compound & symmetry & system & expt. & theory & remark & result \\
\hline
TiFe & R-3m & - & TiFe (Pm-3m): density 6.5 g/cm³ (298 K, as-cast) & PBEsol & - & a 4.120 Å; lattice parameter c 5.049 Å; theoretical density 6.960 g/cm³; average nearest-neighbor distance 2.523 Å; mean separation ⟨d⟩ between titanium and its 8 closest neighbors 2.524 Å \\
LiNbO3-type ZnTiO3 & R3c & Al substituting for Zn, 25% Al & - & mBJ & - & total spin moment per cell 1 μB; largest local magnetic moment (spin contribution) 0.419 μB \\
In3Sn & Cm & (010) surface, 8.3 Å film & - & r2SCAN+D3(BJ)+SOC & - & density of states within about 0.2 eV of the Fermi energy 0.223 states/eV per atom \\
Ba2MnCoO6 & P-3m1 & - & - & PBEsol & doubtful & formation enthalpy -2.19 eV atom⁻¹ \\
VTaC2 & P4/mmm, no. 123 & (110) surface, 6.5 Å film & - & PBE & - & workfunction 3.76 eV \\
defect stannite ZnIn2Se4 & - & (101) surface, 15.7 Å film & - & PBE+D3(BJ) & doubtful: it includes the strain energy of another functional's geometry & surface energy per unit area 0.60 J/m2 \\
ordered Ge0.125Si0.875 & Amm2, no. 38 & point defect Ga_Ge, 1 in 4 & - & MACE-MPA-0 (machine-learned potential) & - & energy of substitution 0.31 eV \\
C2Si3 & Cm & B substituting for Si (site 2 of 6), 16.7% B & - & PBEsol & doubtful & density of states within about 0.4 eV of the Fermi energy 0.143 states/eV per atom \\
CoFe & Cmmm & (100) surface, 9.9 Å film & - & r2SCAN & - & density of states within about 0.2 eV of the Fermi energy 0.540 states/eV per atom; near-EF spin polarization -47.27 %; largest local magnetic moment (spin contribution) 3.179 μB \\
2H-WSe2 & P63/mmc & V substituting for W, 1 in 8 & undoped WSe2 (2H, P63/mmc): band gap 1.2 eV (bulk, indirect) & PBEsol+U & doubtful: the moment doesn't fit the electron count, so bands are partly filled on this k-mesh & calculated largest energy gap near the Fermi level 0.377 eV; calculated gap between the highest occupied and lowest unoccupied levels 0.000 eV \\
Pt2NiTe3 & C2/m & - & - & PBE & - & volume 23.2 Å3/atom \\
Ba5Si3 & P4/ncc, no. 130 & point defect Ga_Si (next to 1 Si), 1 in 12 & - & MACE-MPA-0 (machine-learned potential) & - & energy of substitution 0.14 eV \\